Calculated properties

Compound  Case  Theory  Remark  Initial-state Ga 1s binding-energy shift (relative to its element's mean in the defect-free film) [eV]  Initial-state Ga 1s binding-energy shift (relative to the same atom without the defect) [eV]
InGaZnO4 quenched into the amorphous state at 3 K ps⁻¹  Ga atom (bonded to 5 O; 3.92 Å from the defect) (the lower in shift of 2 such) at interstitial H (charge -1; as H on metal; nearest metals Ga at 1.7 Å, Zn at 1.9 Å, Ga at 2.4 Å, Ga at 2.6 Å and Ga at 3.2 Å)  r2SCAN meta-GGA  not checked against measurements; a learned potential made the glass; usually not the lowest form at this charge; without the cell's charged background, about 0.2 eV higher per unit of positive charge; with the core hole its sign may differ  -0.49  -0.36